Calculations on Mg<sub>10</sub>TlIn [C2] with PET-MAD-S 1.6 (machine-learned potential) yield a formation enthalpy of -0.04 eV/atom.
With PBE, we obtain for Zr<sub>2</sub>CoSi<sub>2</sub> [C2/m] a formation enthalpy of -0.91 eV/atom.
With PET-OMat-S+D3(BJ) (machine-learned potential), we obtain for InBN<sub>2</sub> [P-4m2] a formation enthalpy of -0.10 eV/atom.
With SevenNet-0+D3(BJ) (machine-learned potential), we obtain for Sr<sub>2</sub>HfSnO<sub>6</sub> [C2/m] a formation enthalpy of -2.97 eV/atom.
Calculations on Ag<sub>2</sub>CuSn [Pm] with r²SCAN (remark: doubtful: it includes the strain energy of another functional's geometry) yield a formation enthalpy of 0.08 eV/atom.
With PBEsol, we obtain for Cu<sub>2</sub>ScAlO<sub>4</sub> [P-3m1] a formation enthalpy of -2.18 eV/atom.
With PBEsol, we obtain for V<sub>2</sub>WRe [Fm-3m] a formation enthalpy of -0.25 eV/atom.
Calculations on ordered YSc<sub>0.5</sub>Al<sub>0.5</sub>N<sub>2</sub> [R3m] with PBE (remark: doubtful: it includes the strain energy of another functional's geometry) yield a formation enthalpy of -1.54 eV/atom.
With LDA, we obtain for Ga10Co2HfSr [Pmmm, No. 47] a formation enthalpy of -0.38 eV/atom.
With r²SCAN, we obtain for HfZrCN [R3m] (remark: doubtful: it includes the strain energy of another functional's geometry) a formation enthalpy of -1.62 eV/atom.
With PET-OMat-S (machine-learned potential), we obtain for PdNiAuZn [P4<sub>2</sub>22] a formation enthalpy of -0.20 eV/atom.
With rev-vdW-DF2, we obtain for Al3B5N8 [Amm2] a formation enthalpy of -0.97 eV/atom.
With r²SCAN, we obtain for BaSrZrNbO6 [F-43m] a formation enthalpy of -3.37 eV/atom.
Calculations on Hf3TiO8 [P-43m] with LDA yield a formation enthalpy of -3.76 eV/atom.
Calculations on ordered Cd<sub>0.75</sub>Zn<sub>0.25</sub>Se [P2<sub>1</sub>] with r²SCAN yield a formation enthalpy of -0.77 eV/atom.
Calculations on Pt6InBi [P4/mmm] with PET-MAD-S 1.6 (machine-learned potential) yield a formation enthalpy of -0.26 eV/atom.
Calculations on rock-salt yttrium monoarsenide [Fm-3m] with PBE yield a formation enthalpy of -1.57 eV/atom. When it is measured, the formation enthalpy is -77.4 kcal/mol (NaCl structure).
Calculations on LuTe (lutetium monotelluride) [F-43m] with PBE+D3(BJ) yield a formation enthalpy of -0.63 eV/atom.
Calculations on TaW2N3 [I4/mmm] with r²SCAN yield a formation enthalpy of -0.35 eV/atom.
With PBEsol, we obtain for Ga<sub>2</sub>NP [P3m1] (remark: doubtful: it includes the strain energy of another functional's geometry) a formation enthalpy of -0.24 eV/atom.
Calculations on Ga<sub>4</sub>N<sub>3</sub>P [P-43m] with PET-OMAD-S (machine-learned potential) yield a formation enthalpy of -0.36 eV/atom.
Calculations on Zr<sub>2</sub>TiN<sub>3</sub> [P2/m] with LDA (remark: doubtful: it includes the strain energy of another functional's geometry) yield a formation enthalpy of -2.10 eV/atom.
With PBE, we obtain for AlN [P-6m2] (started as WC type) (remark: doubtful: it includes the strain energy of another functional's geometry) a formation enthalpy of -0.55 eV/atom. In the lab, AlN (P63mc) shows a formation enthalpy of -318 kJ/mol (298.15 K).
Calculations on PtRuGeSi [Pmn2<sub>1</sub>] with MACE-MPA-0 (machine-learned potential) (remark: doubtful: it relaxed to a cell whose proportions differ from the given one's by over 8%) yield a formation enthalpy of -0.56 eV/atom.
With WC, we obtain for MgCd<sub>5</sub>S<sub>3</sub>Se<sub>3</sub> [P3m1] (remark: doubtful: it includes the strain energy of another functional's geometry) a formation enthalpy of -0.71 eV/atom.
With PBE+D3(BJ), we obtain for SnPt<sub>2</sub>Se<sub>6</sub> [P-3m1] a formation enthalpy of -0.37 eV/atom.
Calculations on TaZrGe2 [Immm, No. 71] with PET-MAD-S 1.6 (machine-learned potential) yield a formation enthalpy of -0.33 eV/atom.
Calculations on cubic perovskite SrNbO3 [Pm-3m] with AM05 (remark: doubtful: it includes the strain energy of another functional's geometry) yield a formation enthalpy of -2.82 eV/atom.
With PBEsol, we obtain for HfMo<sub>2</sub>N<sub>3</sub> [Cm] a formation enthalpy of -0.92 eV/atom.
Calculations on Ge<sub>2</sub>BiSb<sub>3</sub>Se<sub>8</sub> [C222] with PBE (remark: doubtful: it includes the strain energy of another functional's geometry) yield a formation enthalpy of -0.16 eV/atom.
Calculations on SnZn<sub>2</sub>Se<sub>3</sub> [Immm] with PBEsol yield a formation enthalpy of -0.39 eV/atom.
With PBEsol, we obtain for Nb<sub>5</sub>CN<sub>4</sub> [R-3m] a formation enthalpy of -1.27 eV/atom.